formula  space group  system  method  result
BaCa₇Mn₁₅BeP₁₆  P3m1, trigonal  -  HSE06  ρ_calc 3.54 g/cm³; energy above the convex hull of competing phases 24 meV per atom
AgPdF₆  P1̄, triclinic  -  r2SCAN  total magnetic moment per atom 0.1 μB per atom
Ho₄Si₂As₃  P3̄m1, trigonal  -  r2SCAN  formation enthalpy -1.4 eV per atom
ScNb₂Al₃  Cmmm, orthorhombic  -  r2SCAN  ρ_calc 4.97 g/cm³; energy above the convex hull of competing phases 83 meV per atom; E_coh 4.97 eV per atom; DOS(E_F) 0.56 per eV per atom
ordered Mn₂Sn₀.₅Ge₀.₅  P4/nmm, tetragonal  -  r2SCAN  ρ_calc 7.29 g/cm³; energy above the convex hull of competing phases 104 meV per atom; E_coh 3.36 eV per atom; DOS(E_F) 0.44 per eV per atom
Mn4SiP3  Pm  -  r2SCAN  bulk modulus K 110 GPa
ZrTa₂Al₂C₂  R3̄m, rhombohedral  -  r2SCAN  bulk modulus K 168 GPa
Cs₈NbMo₃O₁₆  P1̄, triclinic  -  r2SCAN+U  formation enthalpy -2.2 eV per atom
Nb₆Hg₂Zn  I4/mmm, tetragonal  -  r2SCAN+rVV10, for its lowest face  surface energy 1.06 J m⁻²; work function Φ 4.53 eV
BiAuO₂  Cmcm, orthorhombic  -  HSE06 with spin-orbit coupling  theoretical band gap E_g 0.9 eV
Fe₂NiPt₂Al  P2/m, monoclinic  -  r2SCAN  atomic volume 13 Å³/atom
Fe₃Co₂Ge₃  P6₃/mcm, hexagonal  point defect Hᵢ  r2SCAN  change in total cell magnetisation on addition of one hydrogen atom -0.57 μB; net moment loss −ΔM on addition of one H atom 0.57 μB
ordered CaHf₀.₅Ti₀.₅O₃  R3, rhombohedral  -  HSE06  theoretical min. direct gap 5.05 eV
SrMgO2  Pnma  -  r2SCAN  formation enthalpy -2.9 eV per atom
Ba4HfO6  R-3c  -  r2SCAN  total magnetic moment per atom 0.0 μB per atom
Zr3Mo2Ga3B  P63/mcm  (10-10) surface  PBEsol  surface energy per unit area 2.0 J m⁻²
Li₂Mo₃S₄  P1, triclinic  -  r2SCAN  total magnetic moment per atom 0.0 μB per atom
YPaO₄  R3̄m, rhombohedral  -  HSEsol  formation enthalpy -3.9 eV per atom
Bi4TeSe5  P2/m  (001) surface  r2SCAN+rVV10  surface energy per unit area 0.1 J m⁻²
NiPbBi₂  Pnma, orthorhombic  (101) surface plane, slab: large  r2SCAN  hydrogen adsorption energy calculated with the r²SCAN functional 0.65 eV
PdMo₁₃S₂₆  R3, rhombohedral  neutral point defect v_S  HSE06+D3  change in total supercell magnetisation on introducing a vacancy 0.00 μB
LuHfTaO₆  Pc, monoclinic  -  HSE06  theoretical band gap E_g 5.0 eV
Cu₂O₃  Fdd2, orthorhombic  -  r2SCAN  modulus of elasticity in shear 56 GPa; E 144 GPa
pyrite-type CdS2  Pa-3  -  r2SCAN  bulk modulus K 67 GPa